Within DFT-r2SCAN, HgCdS₂ (space group Cm, monoclinic) (+1% uniaxial strain along [100]) is found to have a mean electron effective mass of 0.08 electron masses.

Within DFT-PBE, K5LiS3 (space group P-62m) is found to have a mean electron effective mass of 0.35 electron masses.